{"compound": "W2Mo2Se6TeS", "system": "two-dimensional crystal", "method": "r²SCAN+rVV10", "remark": "doubtful: it includes the strain energy of another functional's geometry", "alloy formation energy referenced to the corresponding WMoSe3Te and WMoSe3S sheets [meV per atom]": -2.923}